{"formula": "Pd5Pu", "sg": "Cmmm", "xc": "r²SCAN", "volume per atom [Å^3/atom]": 16.6}